With rVV10, we obtain for monoclinic In4GaAlP6 (Cm) (+3% [100] uniaxial strain) a mean electron effective mass of 0.08 electron masses. Experiment gives CdS (phase not stated) at ambient pressure an electron mass of 0.21 m_e (averaged effective mass). Calculations on hexagonal CdS (P63mc) (under 1.5 GPa pressure) with DFT-PBE yield a mean electron effective mass of 0.12 electron masses. With DFT-PBE, we obtain for orthorhombic Y3BiO4Se2 (Amm2) a mean electron effective mass of 0.93 electron masses. With GLLB-SC, we obtain for trigonal Mg4Se3Te (P3m1) a mean electron effective mass of 0.24 electron masses.